Within HISS, orthorhombic potassium gallium tin selenide KGaSnSe4 (space group I222) (geometry from r2SCAN plus rVV10 nonlocal correlation) is found to have a theoretical smallest valence-to-conduction band separation at the same k-point of 3.02 eV. Experimentally, KGaSnSe4 (γ, cubic, Pa-3) has a band gap of 2.1 eV.